Calculated properties

At the DFT (r2SCAN) level, orthorhombic Ti₂BN (Cmcm, no. 63) shows a density of states within about 0.4 eV of the Fermi level of 0.371 states/eV per atom. According to DFT (r2SCAN), a P-on-O substitution (4-fold site) in T′-phase lanthanum cuprate (1 in 20) has a density of states within about 0.4 eV of the Fermi level of 0.087 states/eV per atom. According to WC, a neutral Au vacancy in Mg4Rh2AuCu (R-3m) (32-atom cell) has a density of states within about 0.4 eV of the Fermi level of 0.375 states/eV per atom. According to DFT (r2SCAN), a Pb-on-Nb substitution (site 2 of 2) in monoclinic Nb₆C₅ (C2/m, no. 12) (1 in 18) has a density of states within about 0.4 eV of the Fermi level of 0.347 states/eV per atom.